Computed values

formula  system  method  shortest distance from the central cobalt atom to a ligand chlorine atom [Å]  maximum centre-to-ligand Co–Cl distance [Å]  Co–As distance [Å]  smallest As–Co–Cl bond angle [deg]  largest As–Co–Cl bond angle [deg]  θ(Cl–Co–Cl) [deg]
gaseous CoCl2(AsH3)⁻  triplet, anion of: (arsine)dichlorocobalt  ωB97X-D3(BJ)  2.245  2.266  2.354  99  110  151